Calculated properties

Cr2Hf2C3 (space group R3m), Sc substituting for Hf (3-fold site), 12.5% Sc by TM (remark: doubtful) => electronic density of states near the Fermi level (within about 0.4 eV) 0.483 states/eV per atom, net spin magnetic moment per cell 0.080 μ_B, largest local magnetic moment (spin contribution) 1.489 μ_B
MgCd7Ga (space group Fmm2) by PBEsol => ΔEf 0.0 eV atom⁻¹
MgCaB8 (space group Pmn2_1, #31) by HSEsol => calculated electronic band gap 0.3 eV
Fr4RbBr5 (space group Immm), (010) surface, 7.3 Å film by PET-MAD-S 1.6 (machine-learned potential) => surface energy 0.1 J m-2
Y2SbTe (space group P4/mmm) by PBEsol => incompressibility 68 GPa
HgMgSe2 (space group P2_1/m, #11), Ag incorporated on the Hg sublattice, substitution level 1/8 by r²SCAN => lattice parameter along the a axis 3.988 angstrom, b-axis lattice constant 6.878 angstrom, cell parameter along the c axis 7.176 angstrom, mean dopant–neighbour distance over the 3 closest atoms 2.544 angstrom, relative variation of the volume per atom -0.560 %
Ba4O3 (space group P-43m, #215), P incorporated on the O sublattice, substitution level 1/12 by HSE06 (remark: doubtful: the k-mesh, or the interpolation on it, may be too coarse) => net spin magnetic moment per cell 0.250 μ_B, largest local magnetic moment (spin contribution) 0.010 μ_B
GaInTe3 (space group P2_1/c, #14), (001) facet, 5.5 Å thick film by r²SCAN => conduction band minimum below the vacuum level 3.9 eV
MnTe2 (space group P-3m1, #164), 2D sheet, 3 layers thick by HSEsol => calculated electronic band gap 0.0 eV
Sc4Co2Au (space group R-3m), (0001) surface, 7.1 Å film by PBEsol+DMFT => largest lasting magnetic moment of any d shell in the paramagnetic regime 0.119 μ_B, highest instantaneous on-site magnetic moment of the d electrons 1.421 μ_B, m*/m_band 1.089
Gd2Te3 (space group Pnma, #62), (100) facet, 11.9 Å thick film by r²SCAN => calculated electronic band gap 0.9 eV
cotunnite HfO2, Ca incorporated on the Hf sublattice, substitution level 1/16 by r²SCAN => net spin magnetic moment per cell 2 μ_B, largest local magnetic moment (spin contribution) 0.445 μ_B
ScTi4Ir5 (space group P4/mmm), (110) surface, 8.3 Å film by SevenNet-l3i5 (machine-learned potential) => surface energy 1.5 J m-2
WSi4C5 (space group R3m, #160) by GFN1-xTB (tight binding) (remark: doubtful: the cell's symmetry or starting geometry may have kept it from a lower structure) => electronic density of states near the Fermi level (within about 0.4 eV) 0.182 states/eV per atom
Rb2AuCuTe2 (space group C2/m), (010) surface, 8.1 Å film by HSE06 => ionization potential (IP) 3.7 eV
V3W (space group Fm-3m), neutral V vacancy (next to 4 V and 4 W), 32-atom cell by r²SCAN => avg. 1NN radial relaxation around the defect (+ outward, − inward) -0.115 angstrom, largest displacement of a host atom 0.124 angstrom